formula; system; theory; remark; result
gaseous Ta(OEt)2; name: diethoxotantalum; ωB97M-V without VV10//ωB97X-D3(BJ); a ground state's spin is unsure; dipole moment 0.73 D
gaseous SnMe3(NiPr2); -; PBE0-D3(BJ); -; "dipole moment 0.48 D; ε_HOMO -5.54 eV; theoretical E_LUMO − E_HOMO 5.19 eV; E_ZPE 793.7 kJ mol⁻¹; S°(298 K) 570 J/(mol K); wavenumber of the strongest IR-active mode in the harmonic approximation 777 cm⁻¹"
gaseous AlH(NCO); name: hydrido(isocyanato)aluminium; ωB97M-V without VV10//ωB97X-D3(BJ); -; dipole moment 2.33 D
gaseous CHF2CF2CHF2; name: 1,1,2,2,3,3-hexafluoropropane; ωB97M-V without VV10//ωB97X-D3(BJ); -; "dipole moment 1.58 D; isotropic static electronic polarizability 6.54 Å³"
isolated neutral Ge–Ta diatomic system; lowest-lying state found, taken as positive with the positive pole at Ta; scalar-relativistic r2SCAN; -; "dipole at 0.8 Å internuclear separation 4.51 D; dipole at 0.9 Å internuclear separation 4.29 D; dipole at 1 Å internuclear separation 1.82 D; dipole at 1.1 Å internuclear separation 2.00 D; dipole at 1.2 Å internuclear separation 2.12 D; dipole at 1.3 Å internuclear separation 2.11 D"
gaseous SiCl3(SH); -; PBE0-D3(BJ); -; "dipole moment 1.06 D; ε_HOMO -8.22 eV; theoretical E_LUMO − E_HOMO 7.41 eV; E_ZPE 40.4 kJ mol⁻¹; S°(298 K) 365 J/(mol K); wavenumber of the strongest IR-active mode in the harmonic approximation 598 cm⁻¹"
gaseous Al(allyl)2; name: bis(allyl)aluminium; ωB97M-V without VV10//ωB97X-D3(BJ); -; dipole moment 0.59 D
gaseous Ta(NEt2)3; name: tris(diethylamido)tantalum; ωB97M-V without VV10//ωB97X-D3(BJ); -; dipole moment 0.24 D
gaseous Zr(MeCp)2Me(OMe); name: methoxo(methyl)bis(methylcyclopentadienyl)zirconium; ωB97M-V without VV10//ωB97X-D3(BJ); -; dipole moment 1.77 D
gaseous ZnMe2(NMe3); -; PBE0-D3(BJ); -; "dipole moment 3.21 D; ε_HOMO -6.51 eV; theoretical E_LUMO − E_HOMO 6.13 eV; E_ZPE 506.4 kJ mol⁻¹; S°(298 K) 451 J/(mol K); wavenumber of the strongest IR-active mode in the harmonic approximation 2986 cm⁻¹"
isolated neutral Sc–Pt diatomic system; lowest-lying state found, taken as positive with the positive pole at Pt; scalar-relativistic r2SCAN; -; "dipole at 0.7 Å internuclear separation -3.23 D; dipole at 0.8 Å internuclear separation -2.65 D; dipole at 0.9 Å internuclear separation -2.99 D; dipole at 1 Å internuclear separation -3.66 D; dipole at 1.1 Å internuclear separation -4.31 D; dipole at 1.2 Å internuclear separation -4.75 D"
gaseous CH3OH; -; ωB97X-D3(BJ); -; dipole moment 1.78 D
isolated neutral Se–Te diatomic system; lowest-lying state found, taken as positive with the positive pole at Te; scalar-relativistic r2SCAN; -; "dipole at 0.7 Å internuclear separation -1.94 D; dipole at 0.8 Å internuclear separation -1.58 D; dipole at 0.9 Å internuclear separation -1.01 D; dipole at 1 Å internuclear separation -0.71 D; dipole at 1.1 Å internuclear separation -0.60 D; dipole at 1.2 Å internuclear separation -0.57 D"
gaseous PMe2(NCO); name: (isocyanato)dimethylphosphine; ωB97M-V without VV10//ωB97X-D3(BJ); -; dipole moment 3.00 D
gaseous AlCpH; name: (cyclopentadienyl)hydridoaluminium; ωB97M-V without VV10//ωB97X-D3(BJ); -; dipole moment 1.37 D
gaseous GeCl3Br; name: bromotrichlorogermane; ωB97M-V without VV10//ωB97X-D3(BJ); -; dipole moment 0.36 D
gaseous PHCl; name: chlorohydridophosphorus; ωB97M-V without VV10//ωB97X-D3(BJ); -; dipole moment 0.99 D
gaseous TaF4(OiPr); name: tetrafluoro(isopropoxo)tantalum; ωB97M-V without VV10//ωB97X-D3(BJ); -; dipole moment 4.78 D
gaseous Sn(dmap)2; dmap: 1-dimethylamino-2-propoxo; PBE0-D3(BJ); -; "dipole moment 0.10 D; ε_HOMO -5.57 eV; theoretical E_LUMO − E_HOMO 5.37 eV; E_ZPE 905.4 kJ mol⁻¹; S°(298 K) 575 J/(mol K); wavenumber of the strongest IR-active mode in the harmonic approximation 3001 cm⁻¹"
gaseous Sn(CH3O)Cl3; -; ωB97X-D3(BJ); -; dipole moment 1.60 D
gaseous Pt(SiH3)2(CH3)2(cod); cod: 1,5-cyclooctadiene; ωB97X-D3(BJ); -; dipole moment 4.79 D
gaseous GeMeI3; name: triiodo(methyl)germane; ωB97M-V without VV10//ωB97X-D3(BJ); -; dipole moment 1.85 D
gaseous SnCl3(NMe2); name: trichloro(dimethylamido)tin; ωB97M-V without VV10//ωB97X-D3(BJ); -; dipole moment 2.72 D
isolated neutral Si–Ru diatomic system; lowest-lying state found, taken as positive with the positive pole at Ru; scalar-relativistic r2SCAN; -; "dipole at 1.8 Å internuclear separation 0.87 D; dipole at 2 Å internuclear separation 1.21 D"
isolated neutral Xe–Ba diatomic system; lowest-lying state found, taken as positive with the positive pole at Ba; scalar-relativistic r2SCAN; -; "dipole at 0.8 Å internuclear separation 0.24 D; dipole at 0.9 Å internuclear separation 0.50 D; dipole at 1 Å internuclear separation 0.82 D; dipole at 1.1 Å internuclear separation 1.34 D; dipole at 1.2 Å internuclear separation 1.42 D; dipole at 1.3 Å internuclear separation 1.24 D"
gaseous IrHF5; -; ωB97X-D3(BJ); -; dipole moment 2.10 D
gaseous W(C12H18)(CO)3 (C12H18 has SMILES Cc1c(C)c(C)c(C)c(C)c1C); from the crystal with space group Pbca, 8 formula units per primitive cell, hypothetical packing copied from the Cr analogue; rev-vdW-DF2; -; "dipole moment 8.07 D; d_avg(W–C) 2.235 Å"
an isolated pair of neutral F and Rb atoms; lowest electronic state found, positive if the Rb end is positive; scalar-relativistic r2SCAN; -; "dipole at 0.45 Å internuclear separation 2.68 D; dipole at 0.5 Å internuclear separation 2.88 D; dipole at 0.6 Å internuclear separation 2.80 D; dipole at 0.7 Å internuclear separation 2.10 D; dipole at 0.8 Å internuclear separation 1.19 D; dipole at 0.9 Å internuclear separation 0.54 D"
gaseous InF2; -; ωB97X-D3(BJ); -; dipole moment 3.34 D
isolated neutral Lu–Pt diatomic system; lowest-lying state found, taken as positive with the positive pole at Pt; scalar-relativistic r2SCAN; -; "dipole at 0.45 Å internuclear separation -1.69 D; dipole at 0.5 Å internuclear separation -2.20 D; dipole at 0.6 Å internuclear separation -2.44 D; dipole at 0.7 Å internuclear separation -5.15 D; dipole at 0.8 Å internuclear separation -4.34 D; dipole at 0.9 Å internuclear separation -4.08 D"
gaseous RuF4; -; PBE0-D3(BJ); -; "electric dipole moment 0.00 D; ε_HOMO -10.08 eV; theoretical frontier orbital energy gap 3.99 eV; ZPVE 22.6 kJ mol⁻¹; S°(298 K) 339 J/(mol K)"
isolated neutral Y–Xe diatomic system; lowest-lying state found, taken as positive with the positive pole at Xe; scalar-relativistic r2SCAN; -; "dipole at 2.4 Å internuclear separation 2.50 D; dipole at 2.6 Å internuclear separation 2.77 D; dipole at 2.8 Å internuclear separation 2.84 D; dipole at 3 Å internuclear separation 2.69 D; dipole at 3.25 Å internuclear separation 2.31 D; dipole at 3.5 Å internuclear separation 1.82 D"